Computed values

compound, symmetry, functional, theoretical E_gap [eV]
Cu9AuAl2, P-3m1, DFT (PBEsol), 0.0
Zn2PtNi3La4, Cm, DFT (r2SCAN), 0.0